| compound | space group | functional | remark | ballistic-limit conductance per cross-sectional area, current crossing the (001) plane [×10¹⁵ S/m²] | ballistic-limit conductance per cross-sectional area, current crossing the (100) plane [×10¹⁵ S/m²] | ballistic-limit conductance per cross-sectional area, current crossing the (010) plane [×10¹⁵ S/m²] | ballistic-limit conductance per cross-sectional area, current crossing the (110) plane [×10¹⁵ S/m²] | ballistic-limit conductance per cross-sectional area, current crossing the (101) plane [×10¹⁵ S/m²] | ballistic-limit conductance per cross-sectional area, current crossing the (011) plane [×10¹⁵ S/m²] |
|---|---|---|---|---|---|---|---|---|---|
| Pd3Be | Cmcm | LAK | not checked against measurements | 0.548 | 0.727 | 0.586 | 0.704 | 0.692 | 0.539 |